Computed values

Formula; Space group; System; Method; Result
Cu3Co4Ni5; Pmm2; under 20 GPa; r²SCAN; net spin moment 0.85 μB per atom
Sr2ZrO2Se2; I4/mmm; -; r²SCAN; formation energy from the elements -2.85 eV per atom